Computed values

La2FeAlO6 (I4/m), -1.5% biaxial strain in the (001) plane | HISS (remark: not the ground state; without LO-TO splitting) | highest zone-center phonon: 798 cm-1
delafossite AlCuO2 (R-3m), -3% biaxial strain in the (11-20) plane, other dimensions held | r²SCAN | mean distance to the nearest neighbour: 1.819 Å | shortest distance from Cu to its first shell of neighbours: 1.809 Å | longest distance from Cu to its first shell of neighbours: 1.809 Å
CTiV (I41md) | r²SCAN | lattice constant a: 6.104 Å | lattice constant c: 7.683 Å | density: 5.143 g/cm³ | mean distance to the nearest neighbour: 2.012 Å
Ni2CuGa (P4/mmm), +4.5% shear strain between [110] and [001] | HSE (remark: doubtful) | mean Fermi velocity: 5.618 10⁵ m/s
Cl2Cs2F4Pt (I4/mmm), +1% uniaxial strain along [001] | PET-MAD-S 1.6+D3(BJ) (machine-learned potential) | volume: 22.3 Å³/atom
Sb4V (C2/c) | PET-OMat-S (machine-learned potential) | lowest optical phonon at the zone centre (negative if imaginary): 52.70 cm⁻¹
C5HfSi2Ta2 (P3m1) | OFR2 | volume: 12.9 Å³/atom
Ca6O2Se3 (C2/m) | GGA-PBEsol | shear modulus (Hill average): 26.00 GPa | Young's modulus (Hill average): 66.81 GPa | Poisson's ratio (Hill average): 0.285 | longitudinal speed of sound in a polycrystal: 4.977 km/s | transverse speed of sound in a polycrystal: 2.730 km/s | elastic Debye temperature: 323.2 K
HfInIr2 (I4/mmm) | GGA-PBEsol | density of states within about 0.2 eV of the Fermi level: 0.229 states/eV per atom | mean Fermi velocity: 8.764 10⁵ m/s | shear modulus (Hill average): 104.2 GPa | Young's modulus (Hill average): 270.5 GPa | elastic constant C11: 320.2 GPa | elastic constant C12: 160.4 GPa
rhombohedral MoS2 | PBE0 | calculated band gap: 2.28 eV
Ag3Na3Sb2 (R-3m), +2% uniaxial strain along [0001] | HSE (remark: without LO-TO splitting) | highest zone-center phonon: 214 cm-1
Cl4F4KRb3 (Amm2), +1.8% shear strain between [001] and [100] | HSE | calculated band gap: 4.70 eV